First-principles data

| compound | symmetry | system | theory | remark | result |
|---|---|---|---|---|---|
| pristine β-Si3N4(0001) | - | Hf atom (bonded to 4 N, and to 3 N of the surface) of intact adsorbed Hf(NMe2)4, θ = 0.67 nm⁻² | r2SCAN on r2SCAN+rVV10 geometries | the surface is metastable, as it has a lower form; partly dissociated, with a bond stretched by over 18% | Q_Bader of Hf (ground state) 2.46 e |
| two-atom system of uncharged Al and I in free space | - | energy: CM frame, scattering: classical, potential: repulsive part, state: lowest found | scalar-relativistic MP2 | not checked against measurements; less sure, as one determinant describes the pair poorly | σm at 1000 eV 1.23 Å²; σm at 3000 eV 0.578 Å² |
| free-standing (001) slab of monoclinic (P21/c) ZrO2 with 8 cation layers | - | 2 O replaced by 2 F apiece on each surface per 27 Å² cell | HSE06 on r2SCAN+rVV10 geometries | not checked against measurements; the k-mesh can miss a band edge | electron affinity from the bulk CBM, averaged over both surfaces 4.96 eV |
| surface reaction Si2H6* → SiH3SiH2* + H* over Ir(111) in the presence of 3.1 adsorbed acac groups per nm² | - | 1.61 nm² cell, acac: acetylacetonate | r2SCAN+rVV10//rev-vdW-DF2 | the same calculation in rev-vdW-DF2 missed its lab check on clean surfaces' barriers; the layer rearranges into a lower form than its reference; the layer rearranges into a higher form than its reference, and a lower one may exist; the layer has a lower arrangement that the search missed; the barrier may be too high, as the path starts above the reactants' lowest state; the search may have missed a lower arrangement of the layer; the saddle is mainly another motion than the bond's breaking | reverse activation energy relative to the separately adsorbed products 2.36 eV |
| bare ruthenium(0001) | - | reaction MoCl5 → MoCl4* + Cl*, slab cell with a surface area of 1.01 nm² | RPBE//r2SCAN+rVV10 | r2SCAN+rVV10 missed its lab check on barriers | activation barrier from the adsorbed state 0.11 eV; apparent activation energy relative to the separated reactants -2.89 eV |
| amorphous HfO2 with 6.7 OH per nm² | - | reaction Ru(tmm)(CO)3 → Ru(tmm)(CO)2* + CO (Ru(tmm)(CO)3 = tricarbonyl(trimethylenemethane)ruthenium) at a full inhibitor layer of (dimethylamino)trimethylsilane (bound by SiMe3(NMe2) + H* → SiC3H9* + C2H7N; 2.5 per nm²), less one molecule per cell,, 1.19 nm² cell, gas at 10 Pa | transition-state theory on r2SCAN+rVV10 | not checked against measurements; an unconfirmed saddle; one patch of a glass that a learned potential made; the top may be a constrained point on the way into the layer; with estimated vibrations | log10(r_net / s⁻¹) per site at 150 °C, competing reactions neglected -14.1; log10(r_net / s⁻¹) per site at 250 °C, competing reactions neglected -11.5; log10(r_net / s⁻¹) per site at 350 °C, competing reactions neglected -9.7 |
| a-InGaZnO4 functionalized with OH at 6.9 groups/nm² | - | surface O atom (bonded to Ga, and to Si of the adsorbate; 0.4 Å above the adsorbate-free surface's top heavy atom) beside the adsorbed product of the step O-H* + Si2Cl6 → O-Si(SiCl3)Cl2* + HCl (SiCl3 = trichlorosilyl), θ = 0.86 nm⁻² | r2SCAN on r2SCAN+rVV10 geometries | one small patch, and a learned potential made the glass; the surface is metastable, as it has a lower form; the product may have lower forms | Q_Bader of O (ground state) -1.47 e; O Bader charge (core-hole state, incl. hole charge) -0.84 e |
| 4H-SiC | P63mc | (O_{i}–C_{i}) defect complex, 4H polytype, charge +1, spin 1/2, about Cs symmetry, nucleus: C with 2 C at 1.44 to 1.48 Å and 1 Si at 1.72 Å, part of the defect and with the most spin | r2SCAN on HSE06 geometries | in a test radical the isotropic part was over 25% off the all-electron value | isotropic ¹³C hyperfine coupling constant 97.6 MHz; axial component b of the carbon-13 hyperfine tensor (A∥ = a + 2b) 55.4 MHz |
| the aqueous cleavage of the B-O bond of B(OH)F-OSi(OH)3 (a cluster model of borosilicate glass) by F⁻ | - | 3 further explicit waters, etchant at 1 mol/L, associative path | ωB97M-V/SMD//B3LYP-D4 | this method missed its lab check | ΔG(separated reactants → reactant complex) at 25 °C -5.9 kJ/mol; ΔG_TS1 relative to the sum of the isolated reactants (B–F bond making, T = 25 °C) 10.8 kJ/mol; Gibbs free energy of the intermediate (adduct) relative to the separated reactants at 25 °C -34.7 kJ/mol; relative free energy of the product complex (PC) at 25 °C, with the sum of the isolated reactants set to zero -24.8 kJ/mol |
| gaseous BCl(NH3)⁻ | - | doublet, in loosely held pieces, anion of: amminechloroboron | ωB97X-D3(BJ) | the ion is at best metastable | zero-point energy correction 1.044 eV; smallest harmonic wavenumber 124 cm^-1; maximum harmonic vibrational wavenumber 3509 cm^-1 |
| HF2⁻-induced Si–H bond rupture in Si(SiH3)2(OH)-H (a molecular model of silicon) in aqueous media | - | 3 additional explicit H₂O, etchant at 1 mol L⁻¹, associative reaction path | LC-ωPBE-D3(BJ)/SMD//B3LYP-D4 | this method missed its lab check; the change with temperature is unreliable | log₁₀(k_TST/s⁻¹) per bond (80 °C, [etchant] = 1 M) 2.5 |
| monoclinic P21/c Hf0.5Zr0.5O2 doped with 12.5% Ce on the cation sites | - | εxx = εyy = -2% referred to the polar phase's (001) plane, this phase's own lowest-energy orientation, one SQS realization, Hf14Zr14Ce4O64 | r2SCAN meta-GGA | not checked against measurements; the monoclinic phase is strongly distorted | pseudocubic lattice parameter, shortest axis 5.003 angstrom; intermediate pseudocubic lattice parameter 5.199 angstrom; length of the longest pseudocubic cell edge 5.470 angstrom |
| nickel silicide (NiSi) | Pnma | W solute, element-rich limits at μi = μi(pure element) or where a vacancy formation energy reaches zero, other compounds neglected | r2SCAN meta-GGA | this method missed its lab check | equilibrium activation energy Q for diffusion via Ni vacancies in the Ni-rich limit, measured from its lowest-energy site 4.17 eV; Si-rich equilibrium activation enthalpy of diffusion via V_Ni, with its most stable site as the zero of energy 3.22 eV |
| gaseous C2HCl3 | - | name: trichloroethylene | ωB97M-V//ωB97X-D3(BJ) | - | Cl-centred 3p character of the orbital holding the additional electron in the structurally relaxed anion 49 %; C-centred 2p character of the orbital holding the additional electron in the structurally relaxed anion 30 %; C-centred 2s character of the orbital holding the additional electron in the structurally relaxed anion 14 %; √⟨r²⟩ of the excess-electron orbital at the anion's equilibrium structure 2.0 angstrom |
| ruthenium zinc antimonide (Ru9Zn7Sb8) | Fm-3m | relaxed using the r2SCAN functional | GGA-PBEsol | - | G/A (ballistic) across (001) 0.203 ×10¹⁵ S/m²; G/A (ballistic) across (110) 0.198 ×10¹⁵ S/m²; G/A (ballistic) across (111) 0.202 ×10¹⁵ S/m² |
| m-phase ZrO2 (P21/c) containing scandium at 6.25% and vanadium at 6.25% of all cations | - | zero stress, one Zr28Sc2V2O64 special quasirandom structure (SQS) | HSE06 hybrid DFT | - | ⟨ε^S⟩, static relative permittivity 21.1; smallest principal component of the clamped static dielectric tensor 16.3; intermediate principal value of the clamped static dielectric tensor 22.1; largest principal static dielectric constant at fixed strain 24.9 |